DFT results

- monoclinic SnSi$_3$ (space group C2/m, No. 12): PBE average Sn-site bond length (4 nearest neighbors) 2.642 Å